Compound & Symmetry & Case & Functional & Remark & Result \\
\hline
TiMo$_3$CN$_3$ & P3m1, No. 156 & under +2.25% shear between [1$\bar{1}$00] and [0001] & PET-MAD-S 1.6 (machine-learned potential) & - & E$_{strain}$ 2.705 meV per atom; shear stress 3.898 GPa \\
ZrSe$_2$ & P$\bar{3}$m1, No. 164 & under 2 GPa & PBE & doubtful & N(E) within ~0.2 eV of E$_F$ 0.097 states/eV per atom \\
Pb$_2$ZrTiO$_6$ & P4/mmm, No. 123 & - & HSE06 & - & theoretical energy band gap 2.85 eV \\
Ca2In2O5 & Ima2 & - & optB88-vdW & doubtful & directionally averaged hole effective mass (harmonic mean) 0.903 m0 \\